Calculated properties

Within r2SCAN shifted to the HSE06 gap, AgSCN [C2/c] is found to have a n (λ = 589 nm, E at 32° to c) of 1.95, a nb(589 nm) of 2.26 and a refractive index at 589 nm in a direction 37° from the a axis of 2.42.
Na₄Sn₄(C₂O₄)₃F₆ [P-1, triclinic] was studied in r2SCAN shifted to the HSE06 gap, where its n (λ = 589 nm, E at 36° to c) equals 1.67, its 589 nm refractive index along an indicatrix axis inclined at 48° to b equals 1.76 and its 589 nm refractive index along an indicatrix axis inclined at 42° to b equals 2.04.
ferropseudobrookite (FeTi₂O₅) was studied in r2SCAN+U shifted to the HSE06 gap, where its na(589 nm) equals 2.40, its nb(589 nm) equals 2.58 and its c-axis refractive index at 589 nm equals 2.49.
Within r2SCAN+rVV10 shifted to the HSE06 gap, C13H16N2O4 [P-1] is found to have a 589 nm refractive index along an indicatrix axis inclined at 28° to b of 1.55, a n (λ = 589 nm, E at 27° to c) of 1.83 and a refractive index at 589 nm in a direction 36° from the a axis of 2.42.